Calculations on Mn2Rh3Ge in P63/mmc with DFT-r2SCAN (remark: not the ground state) yield an E_form of -0.33 eV atom⁻¹. Calculations on PbBi2ZrO6 in R3 with DFT-r2SCAN yield a V/N of 15.8 Å3/atom. Calculations on KReBr6 in R-3 (-3% biaxial strain in the (0001) plane) with OFR2 yield an electronic density of states near the Fermi level (within about 0.2 eV) of 0.604 states/eV per atom, a spin polarisation of the electronic states near the Fermi level of 100 % and a maximum site-projected spin moment of 1.644 μB. Calculations on ordered AlAs0.8Sb0.2 in I-4 with DFT-r2SCAN yield a calculated bandgap energy of 1.68 eV. Calculations on Al5Pt4Mn in P4/mmm with DFT-PBEsol (remark: without LO-TO splitting) yield a highest Γ-point phonon frequency of 357 1/cm. With WC, we obtain for Pb4CdS5 in I4 a calculated bandgap energy of 0.87 eV. With DFT-PBEsol, we obtain for Hf6PtAl2 in P-62m (+1.6% uniaxial strain along [1-100], other dimensions held) an electronic density of states near the Fermi level (within about 0.2 eV) of 0.869 states/eV per atom, an energy relative to the unstrained structure of 3.236 meV atom⁻¹ and a tension-positive uniaxial stress of 3.378 GPa. With DFT-PBEsol, we obtain for CaTiF6 in Fm-3m (remark: doubtful) a CBM effective mass of 4.35 m₀.